Task: estimate the r2SCAN+rVV10 result for SrS$_2$H$_2$ [P$\bar{3}$m1].
Answer: calculated E$_g$^dir 4.18 eV

Task: estimate the DFT-r2SCAN result for the (010) surface plane of Ba$_2$Rh$_2$In$_3$ intermetallic [C2/m] (Ba$_2$Rh$_2$In$_3$ termination above Ba$_2$Rh$_2$In$_3$).
Answer: surface energy σ 0.83 J/m^2

Q: What does DFT-HSE06 give for the (001) surface plane of Rb$_2$VO$_8$P$_2$ [P2$_1$2$_1$2$_1$] (O termination above O and O, from the bulk band edges)?
A: The valence band maximum below the vacuum level is 6.58 eV.

Q: What does r2SCAN with HSE06 band edges give for an Y interstitial in yttrium molybdate [Pba2] (remark: further charges may be stable)?
A: The number of unpaired electrons in the +3 charge state is 0.00 and the number of unpaired electrons in the +2 charge state is 1.

Q: What does DD-RSH-CAM give for a Mg-on-Er substitution in xenotime erbium orthophosphate (remark: further charges may be stable; 4f levels left out)?
A: The (0/-1) level relative to the valence band maximum is 2.03 eV and the (0/-1) level's depth below the conduction band minimum is 8.08 eV.

Q: What does PBE0 give for Li on Be's site next to a vacancy of Be in wurtzite BeO [P63mc] (remark: Li_Be–v_Be can rearrange into a lower defect)?
A: The (0/-1) level relative to the valence band maximum is 1.94 eV, the (-1/-2) level relative to the valence band maximum is 2.77 eV and the (-2/-3) level relative to the valence band maximum is 3.73 eV.

Task: estimate the DFT-r2SCAN result for the (100) surface of YZr2F11 [Ibam] (ending in F (out of ZrF) over 2 F, Zr (out of ZrF) and 2 F).
Answer: offset of occupied surface levels above the VB edge 0.89 eV and directionally averaged tensile surface stress -0.7 N/m

Q: What does DFT-r2SCAN give for the (010) surface of BaVN2 [Cmce] (ending in Ba over N, from the bulk band edges)?
A: The valence band maximum below the vacuum level is 2.02 eV.

Task: estimate the r2SCAN with HSE06 band edges result for a Mo-on-vanadium substitution in BiZn$_2$VO$_6$ (bismuth zinc vanadium oxide) [P$\bar{1}$].
Answer: (+1/0) level relative to the valence band maximum 3.12 eV and (+1/0) level's depth below the conduction band minimum 0.93 eV

Q: What does r2SCAN+rVV10 give for tellurium disulfide [R$\bar{3}$m]?
A: The calculated monolayer bandgap E$_g$ is 0.75 eV, the calculated minimum direct band gap of the monolayer is 1.47 eV and the calculated E$_g$ (monolayer, with SOC) is 0.67 eV.

Task: estimate the PBE0 result for a pair made of a Mg-on-In substitution and a Ti-on-In substitution in bixbyite indium(III) oxide (remark: the host may rearrange around Mg_In–Ti_In(+2)).
Answer: (+2/+1) level relative to the valence band maximum 0.58 eV

Q: What does r2SCAN with HSE06 band edges give for a Zn-on-S antisite in zinc-blende ZnS?
A: The no-phonon line energy for hole trapping by the defect in charge state +1 is 1.74 eV, the reorganization energy for hole capture by the q = +1 defect is 0.56 eV, the mean energy of the phonons coupled to hole capture by a centre of charge +1 is 23 meV, the S (Huang–Rhys, lower bound) for h⁺ capture at q = +1 is 24.9, the classical hole capture barrier (q = +1) is 0.62 eV and the free-to-bound emission peak (radiative hole capture, initial q = +1) is 1.18 eV.

Task: estimate the DFT-r2SCAN result for the (101) surface of BaS2O7 [P-1] (ending in O over O).
Answer: surface energy σ 0.17 J/m^2

Q: What does DFT-r2SCAN give for the (011) surface plane of CuAu$_2$F$_8$ (copper gold fluoride) [P2$_1$/c] (F termination above F, Au and F)?
A: The surface energy σ is 0.19 J/m^2.

Task: estimate the r2SCAN with HSE06 band edges result for a Eu-on-Tl substitution in AlTlSiO$_4$ [Pnma] (remark: further charges may be stable).
Answer: emission FWHM at 300 K for electron capture in charge state +2 0.56 eV

Q: What does r2SCAN with HSE06 band edges give for Se on P's site in SrGe2P2 [P42mc]?
A: The (+1/0) level relative to the valence band maximum is 1.11 eV and the (+1/0) level's depth below the conduction band minimum is 0.01 eV.

Task: estimate the DFT-HSE06 result for the (001) surface plane of ordered ZnSiAs$_{0.5}$P$_{1.5}$ [C2] (half a layer of As termination above Zn, from the bulk band edges).
Answer: valence band maximum below the vacuum level 5.23 eV

Task: estimate the DFT-r2SCAN result for Ga and Hf on each other's sites in HfGa$_2$ intermetallic [I4$_1$/amd] (charge: 0).
Answer: close anti-site pair energy 2.45 eV

Task: estimate the r2SCAN with HSE06 band edges result for Eu on Sr's site in Sr3GeO5 [P4/ncc] (site 4c at 0.25 0.25 -0.01).
Answer: (+1/0) level relative to the valence band maximum 2.59 eV and (+1/0) level's depth below the conduction band minimum 2.03 eV

Task: estimate the r2SCAN with HSE06 band edges result for Al on Si's site in ZrSi2O6 [C2/c] (remark: further charges may be stable).
Answer: number of unpaired electrons in the 0 charge state 1 and number of unpaired electrons in the -1 charge state 0.00

Task: estimate the DFT-r2SCAN result for the (001) surface plane of Rh$_6$GaAl$_5$ intermetallic [Cmmm] (half a layer of GaAl$_2$ termination above 3 Rh).
Answer: vacuum work function 4.32 eV

Task: estimate the DD-RSH-CAM result for Zr on Bi's site in CsBiF6 [R-3].
Answer: (+1/0) level relative to the valence band maximum 4.13 eV, (+1/0) level's depth below the conduction band minimum 4.94 eV, (0/-1) level relative to the valence band maximum 5.12 eV and (0/-1) level's depth below the conduction band minimum 3.95 eV

Task: estimate the DFT-r2SCAN result for the (10$\bar{1}$1) surface plane of iridium trifluoride [R$\bar{3}$c] (half a layer of Ir termination above F).
Answer: surface energy σ 1.27 J/m^2

Task: estimate the r2SCAN with HSE06 band edges result for a Fe-on-Cu substitution in CuYTeS [P2$_1$/c] (remark: further charges may be stable).
Answer: (+2/+1) level relative to the valence band maximum 0.20 eV, (+2/+1) level's depth below the conduction band minimum 0.93 eV, (+1/0) level relative to the valence band maximum 0.71 eV and (+1/0) level's depth below the conduction band minimum 0.43 eV

Q: What does DFT-r2SCAN give for As migration by the vacancy mechanism in InP [F-43m] (zinc-blende, on P's site, paired with a vacancy of P, charge -1)?
A: The energy barrier for three-dimensional migration is 2.15 eV and the highest saddle-point energy for solute jumps is 1.95 eV.

Q: What does r2SCAN with HSE06 band edges give for a C-on-O substitution in m-zirconium dioxide (crystallographic site 4e, x/a = 0.05, y/b = 0.76, z/c = 0.02)?
A: The (+4/+3) level relative to the valence band maximum is 2.34 eV, the (+4/+3) level's depth below the conduction band minimum is 2.87 eV, the (+1/-1) level relative to the valence band maximum is 2.80 eV, the (+1/-1) level's depth below the conduction band minimum is 2.41 eV, the (-1/-2) level relative to the valence band maximum is 2.83 eV and the (-1/-2) level's depth below the conduction band minimum is 2.38 eV.

Q: What does DFT-r2SCAN give for a dilute Y solute in Mn2Co2Al7 [C2/m] (remark: it replaces Al; with a chemical potential of -0.24 eV for the replaced atom)?
A: The impurity solution energy relative to its pure element is 1.09 eV.

Task: estimate the DFT-r2SCAN result for a neutral Ge vacancy in Ca3Sc2Ge3O12 [Ia-3d] (Ge-rich).
Answer: change in total magnetic moment 0.0 μ_B

Task: estimate the r2SCAN+rVV10 with HSE06 band edges result for the H interstitial in Hg$_2$GeO$_4$ [Fddd] (assuming phase equilibrium with the bulk decomposition products).
Answer: midgap formation energy 0.04 eV

Q: What does DFT-r2SCAN give for the (001) surface plane of VYOSe$_2$ [C2/m] (Se termination above V)?
A: The vacuum work function is 5.62 eV.

Q: What does DFT-HSE06 give for a pair made of a Ga-on-Hf substitution and a W-on-Hf substitution in ordered Hf$_{0.5}$Zr$_{0.5}$O$_2$ [Pc] (chemically ordered alloy) (remark: a level of Ga_Hf–W_Hf may be missing)?
A: The (+2/+1) level relative to the valence band maximum is 0.55 eV, the (+2/+1) level's depth below the conduction band minimum is 5.03 eV, the (+1/0) level relative to the valence band maximum is 3.33 eV, the (+1/0) level's depth below the conduction band minimum is 2.26 eV, the (0/-1) level relative to the valence band maximum is 3.80 eV and the (0/-1) level's depth below the conduction band minimum is 1.78 eV.

Q: What does DFT-HSE06 give for a pair made of a C-on-O substitution and a Zn-on-Ga substitution in β-gallium(III) oxide [C2/m]?
A: The (+3/0) level relative to the valence band maximum is 2.93 eV, the (+3/0) level's depth below the conduction band minimum is 1.25 eV, the (0/-1) level relative to the valence band maximum is 3.05 eV, the (0/-1) level's depth below the conduction band minimum is 1.13 eV, the (-1/-2) level relative to the valence band maximum is 4.12 eV and the (-1/-2) level's depth below the conduction band minimum is 0.06 eV.